First-principles data

MgTaCu4 (F-43m)
functional: r2SCAN
density: 9.370 g/cm³
mean distance to the nearest neighbour: 2.571 Å
lattice constant a: 6.880 Å
mean distance from the Ta site to its 16 nearest neighbours: 2.884 Å

tetragonal CLaMn2Si2 (P4/mmm, #123), antiferromagnetic order between adjacent (100) planes
functional: PBEsol
density: 6.452 g/cm³
mean distance to the nearest neighbour: 2.221 Å

trigonal OZr3 (P-31c, #163)
functional: r2SCAN
density: 6.671 g/cm³
mean distance to the nearest neighbour: 2.298 Å
lattice constant a: 5.675 Å
lattice constant c: 10.34 Å
mean distance from the Zr site to its 2 nearest neighbours: 2.299 Å

cubic CrF6Sr (Fm-3m, #225)
functional: PBEsol
density: 2.813 g/cm³
mean distance to the nearest neighbour: 1.893 Å
lattice constant a: 8.428 Å
mean distance from the Cr site to its 6 nearest neighbours: 1.822 Å

Hf4CB (I41md)
functional: r2SCAN
density: 11.89 g/cm³
mean distance to the nearest neighbour: 2.290 Å
lattice constant a: 7.739 Å
lattice constant c: 6.873 Å
mean distance from the B site to its 6 nearest neighbours: 2.344 Å

orthorhombic Lu3Pb7 (Cmmm, #65)
functional: PBEsol
density: 12.22 g/cm³
mean distance to the nearest neighbour: 3.193 Å
lattice constant a: 4.516 Å
lattice constant b: 26.34 Å
lattice constant c: 4.514 Å
mean distance from the Lu site to its 12 nearest neighbours: 3.379 Å

monoclinic CoPt3Si8Ti2W2 (C2/m, #12), at p = 16 GPa
functional: PBEsol
density: 10.97 g/cm³
mean distance to the nearest neighbour: 2.471 Å
shortest distance from Pt to its first shell of neighbours: 2.561 Å
longest distance from Pt to its first shell of neighbours: 2.637 Å
change in volume: -10.74 %

rhombohedral ordered In0.25Ga0.75Se (R3m, #160)
functional: HSE06+D3
density: 5.041 g/cm³
mean distance to the nearest neighbour: 2.500 Å
lattice constant a: 3.831 Å
lattice constant c: 49.76 Å
mean distance from the Se site to its 3 nearest neighbours: 2.509 Å

monoclinic CoHfPd2Si4 (Pm, #6)
functional: r2SCAN
density: 7.989 g/cm³
mean distance to the nearest neighbour: 2.365 Å
lattice constant a: 5.676 Å
lattice constant b: 3.674 Å
lattice constant c: 5.715 Å
β of the conventional cell: 101.1 °

tetragonal BiPSeSr4 (I4mm, #107)
functional: HSE06
density: 4.248 g/cm³
mean distance to the nearest neighbour: 2.970 Å
lattice constant a: 5.575 Å
lattice constant c: 16.84 Å
mean distance from the Se site to its 5 nearest neighbours: 2.866 Å

orthorhombic GeNdSi (Cmcm, #63)
functional: PBEsol
density: 6.278 g/cm³
mean distance to the nearest neighbour: 2.689 Å
lattice constant a: 3.963 Å
lattice constant b: 17.19 Å
lattice constant c: 3.804 Å
mean distance from the Nd site to its 10 nearest neighbours: 3.088 Å

Pb3CdSnTe5 (R3m), R3m order with 7% unlike pairs
functional: r2SCAN
density: 7.519 g/cm³
mean distance to the nearest neighbour: 3.187 Å
lattice constant a: 4.533 Å
lattice constant c: 111.0 Å